{"compound": "BaTiAs2O8", "space_group": "P-3, #147", "system": "neutral titanium-on-arsenic antisite, 36-site supercell, all Δμ = 0 relative to the elemental phases", "method": "r²SCAN", "ΔEf [eV]": -2.8}
{"compound": "UB2O6", "space_group": "C2, #5", "system": "ultrathin sheet, 1 monolayer", "method": "rVV10", "ionization potential (IP) [eV]": 8.1}
{"compound": "Sc2Pt2Ga", "system": "(100) film, about 8 Å thick (on the ordered crystal's own axes), with Al for the outermost Ga", "method": "optB88-vdW", "calculated E_gap [eV]": 0.0}
{"compound": "FrLi2As", "system": "(010)-oriented film, slab thickness of about 14 Å, surface indexed in the ordered cell", "method": "HSEsol", "ionization potential (IP) [eV]": 3.0}
{"compound": "Ta3Nb2Au", "space_group": "Cmmm", "method": "r²SCAN", "E_form [eV/atom]": -0.1}
{"compound": "Nb3Se4", "space_group": "P6_3/m, #176", "system": "substitutional rhodium impurity at the niobium site, 1 in every 12 substituted", "method": "HSE06", "N(E) within ~0.4 eV of EF [states/eV per atom]": 0.246}
{"compound": "Pd5Ag2 (100) surface", "space_group": "C2/c, #15", "system": "12.3 Å thick film", "method": "PBEsol", "surface energy [J/m2]": 1.9}
{"compound": "La3YSc2O6", "space_group": "C2/m, #12", "method": "PBEsol", "N(E) within ~0.4 eV of EF [states/eV per atom]": 0.335, "enthalpy of mixing ΔH_mix from the R-3m end members LaYO2 and LaScO2 [meV/atom]": 4.886}